According to HSE06, manganese incorporated on the aluminum sublattice ($\mathrm{Mn_{Al}}$) in α-alumina in R$\bar{3}$c, rhombohedral (charge -1, spin 5/2, about C3 symmetry, nucleus: Al with 6 O at 1.80 to 2.00 Å, 3.16 Å from the atom with the most spin, mean of 3 alike) (remark: the isotropic part lacks core polarization) has a ²⁷Al isotropic hyperfine coupling constant of 1.26 MHz and a b(²⁷Al) = (A$_∥$ − A$_{iso}$)/2 of 0.63 MHz.
According to r2SCAN, an O atom (bonded to 3 Ga; 3.78 Å from the defect) at an O vacancy holding one H (charge +1; as H on metal; the missing O was bonded to 1 In and 3 Ga; nearest metals Ga at 1.9 Å, Ga at 2.1 Å, Ga at 2.5 Å, In at 2.5 Å and Ga at 3.2 Å) in a-InGaZnO (In:Ga:Zn = 1:4:1) (remark: not checked against measurements; a learned potential made the glass; without the cell's charged background, about 0.2 eV higher per unit of positive charge; with the core hole its sign may differ) has a ΔE$_B$(O 1s, initial state) with respect to the pristine-film O average of -0.09 eV and an O 1s binding energy shift in the initial-state approximation, relative to the same atom without the defect of 0.04 eV.
At the DD-PBE0 on HSE06 geometries level, Mg on Al's site next to Zn on Al's site in wurtzite AlN in P63mc (charge +1, spin 3/2, about C1 symmetry, nucleus: N with 3 Al at 1.88 to 1.92 Å and 1 Zn at 2.02 Å, 6.11 Å from the atom with the most spin) (remark: the ground state is unsure) shows an isotropic ¹⁴N hfcc of 4.24 MHz, a ¹⁴N anisotropic hyperfine constant b (A∥ = a + 2b) of 6.61 MHz, a quadrupolar coupling constant C$_Q$ for nitrogen-14 of 3.94 MHz and a ∫(ρ↑ − ρ↓) dV over the atom's Voronoi cell of 0.419 electrons.
According to r2SCAN, a pair made of calcium incorporated on the zirconium sublattice and titanium incorporated on the zirconium sublattice ($\mathrm{Ca_{Zr}}$–$\mathrm{Ti_{Zr}}$) in monoclinic zirconia (ground-state structure at each charge state q) (remark: the pair may not be bound; not checked against measurements) has a relaxation volume of the defect with charge -3, electron chemical potential at the VBM of 9.0 Å^3 and a relaxation volume for q = -3, E$_F$ at the CBM of 8.7 Å^3.
According to HSE06, a pair made of a vacancy on the nitrogen sublattice and an interstitial hydrogen atom ($\mathrm{V_{N}}$–$\mathrm{H_{i}}$) in β-silicon nitride in P6$_3$/m, hexagonal (3-fold Si-coordinated N site, mean distance 1.74 Å, total magnetic moment 1 μB for q = -1 and 0 μB for q = -2, metastable configuration for q = -2) (remark: one charge is never the lowest (negative U); such energies were too low in their lab check) has a vertical emission energy for radiative electron capture at charge state -1 of 0.70 eV, a vertical photoionisation energy for electron release from charge state -2 of 2.86 eV, an E$_{em}$^vert (h⁺ capture, initial q = -2) of 2.91 eV and a vertical optical transition energy for hole ionization at q = -1 of 5.06 eV.
At the harmonic transition-state theory on optB88-vdW//rev-vdW-DF2 level, the reaction Ni(CH2CHCH2)(Cp)* → Ni(CH2CHCH)(Cp)* + H* on Al-terminated Ni2Al3(10-11) (remark: the same calculation in rev-vdW-DF2 missed its lab check on barriers; the barrier may be too low, as DFT didn't follow the whole path) shows a base-10 logarithm of the forward reaction rate constant in s⁻¹ at 200 °C of 7.8, a base-10 logarithm of the forward reaction rate constant in s⁻¹ at 300 °C of 8.7, a base-10 logarithm of the forward reaction rate constant in s⁻¹ at 400 °C of 9.4, a log10(k$_{rev}$/s⁻¹) at 300 °C, per site at unit coverages of -13.7 and a log10 of the reactive sticking coefficient at 300 °C of 0.0.
According to transition-state theory with Eckart tunneling on r2SCAN-D4//ωB97X-D3(BJ), the gas-phase oxidative addition Ir(acac)(CO)2 + GeH4 → IrH(GeH3)(acac)(CO)2 (acac: acetylacetonate) (remark: the same calculation in ωB97M-V missed its lab check on rates; may be far slower at low pressure) has a log10 of the high-pressure-limit rate constant (cm³ molecule⁻¹ s⁻¹) at 100 °C of -22.8, a log10 of the high-pressure-limit rate constant (cm³ molecule⁻¹ s⁻¹) at 200 °C of -20.8, a log10 of the high-pressure-limit rate constant (cm³ molecule⁻¹ s⁻¹) at 300 °C of -19.5 and a log10 of the high-pressure-limit rate constant (cm³ molecule⁻¹ s⁻¹) at 400 °C of -18.6.
At the r2SCAN level, iron incorporated on the aluminum sublattice ($\mathrm{Fe_{Al}}$) in ordered Ga$_{0.75}$Al$_{0.25}$P in P$\bar{4}$3m, cubic (ordered alloy) shows a N$_{unpaired}$ (q = 0) of 5, a N$_{unpaired}$ (q = -1) of 4, a N$_{unpaired}$ (q = -2) of 3, an on-site magnetic moment of Fe in the 0 charge state, integrated over the PAW sphere of 3.59 μB, an on-site magnetic moment of Fe in the -1 charge state, integrated over the PAW sphere of 3.21 μB and an on-site magnetic moment of Fe in the -2 charge state, integrated over the PAW sphere of 2.53 μB.
At the rev-vdW-DF2//r2SCAN+rVV10 level, Cl adsorbed on clean Pd(100), coverage 3.3 nm⁻² (1.21 nm² surface cell) (remark: its electronic state is in doubt; r2SCAN+rVV10 missed its lab check on level shifts; r2SCAN+rVV10's magnetism here may be an artefact) shows a φ of 5.42 eV and a work function change upon surface modification of 0.03 eV.
At the rev-vdW-DF2//r2SCAN+rVV10 level, Si2H6 adsorbed on bare bixbyite Y2O3(111) (coverage 0.52 per nm², reacted: split into SiH3 (on Y) and SiH3 (on O), 1 Si-Si bond opened) (remark: not checked against measurements; other products may be lower) shows an adsorption energy with surface reaction, referenced to the gas-phase molecule (exothermic negative) of -1.98 eV.
According to optB88-vdW//rev-vdW-DF2, SiH$_2$Cl adsorbed on (112)-oriented, Si-terminated tetragonal WSi$_2$ after prior adsorption of 16.9 F atoms/nm² (surface cell area 1.24 nm²) (remark: the same calculation in rev-vdW-DF2 missed its lab check on clean surfaces; the surface itself rearranges; the layer rearranges into a lower form than its reference; the layer has a lower arrangement that the search missed; may include a further rebuilding of the surface) has a ΔE$_f$ (vs. SiH$_4$(g), HCl(g), H$_2$(g)) of -0.54 eV and an adsorption energy relative to that on the clean surface (positive = destabilized) of 1.22 eV.
At the PBE0-D3(BJ)//ωB97X-D3(BJ) level, the ligand redistribution SiH$_2$(OCH$_3$)$_2$(g) + BH$_3$(g) → SiH$_3$OCH$_3$(g) + BH$_2$OCH$_3$(g) (remark: not checked against measurements) shows a H(products) − H(reactants) at 298 K of -48.0 kJ/mol.